[DFT-r2SCAN] Li2GeSeS2 (Cc) (remark: doubtful: it includes the strain energy of another functional's geometry): mixing energy relative to Li2GeS3 and Li2GeSe3 in the Cc structure = 10.60 meV per atom
[DFT-PBEsol] Ga3AlN2P2 (P3m1), C incorporated on the N sublattice (next to 3 Al and 1 Ga), 1/8 substitution (remark: doubtful): M_tot per cell = 0.153 μ_B, maximum local spin moment = 0.022 μ_B